Within PBEsol, L12 Mg3In [Pm-3m] is found to have an average DOS within approximately ±0.4 eV of the Fermi level of 0.403 states/eV per atom.
Within r²SCAN, hcp elemental cadmium is found to have an average DOS within approximately ±0.4 eV of the Fermi level of 0.244 states/eV per atom.
Within r²SCAN, rhombohedral Cs2Rb2Au7Sn2 [R3m] is found to have an average DOS within approximately ±0.4 eV of the Fermi level of 0.251 states/eV per atom and an excess enthalpy over a mechanical mixture of R-3m Cs4Au7Sn2 and R-3m Rb4Au7Sn2 of 0.649 meV atom⁻¹.
cubic ordered Sn0.375Si0.125Ge0.5 [P-43m] was studied in LDA, where its average DOS within approximately ±0.4 eV of the Fermi level equals 0.059 states/eV per atom and its excess enthalpy over a mechanical mixture of F-43m SiGe and F-43m SnGe equals 26.03 meV atom⁻¹.
Hf substituting for Zr in NiAs-type ZrTe [P63/mmc] (1 in 18) was studied in revPBE, where its average DOS within approximately ±0.4 eV of the Fermi level equals 0.414 states/eV per atom.
Within rSCAN, Nb substituting for Zr (site 1 of 2) in HfZr2N3 [P-3m1] (25% Nb) is found to have an average DOS within approximately ±0.4 eV of the Fermi level of 0.274 states/eV per atom.
trigonal TaWS4 [P-3m1] was studied in r²SCAN+D3(BJ), where its average DOS within approximately ±0.4 eV of the Fermi level equals 0.315 states/eV per atom.
trigonal Hf2TiN3 [P-3m1] was studied in PBEsol, where its average DOS within approximately ±0.4 eV of the Fermi level equals 0.331 states/eV per atom.
A neutral Mo-site vacancy (VMo) in monoclinic TaMoSe4 [Cm] (36-atom simulation cell) was studied in r²SCAN, where its average DOS within approximately ±0.4 eV of the Fermi level equals 0.389 states/eV per atom.
Within r²SCAN, aluminium is found to have an average DOS within approximately ±0.4 eV of the Fermi level of 0.380 states/eV per atom.
Within PBEsol, W substituting for Ta (WTa) in monoclinic TiTaSi4 [C2] (1/5 substitution) is found to have an average DOS within approximately ±0.4 eV of the Fermi level of 0.423 states/eV per atom.
rhombohedral Sr2Ir3O8 [R-3m] was studied in optB86b-vdW (remark: doubtful: the average over energy may be far from the value at the Fermi level itself, and can even change the other way), where its average DOS within approximately ±0.4 eV of the Fermi level equals 0.463 states/eV per atom.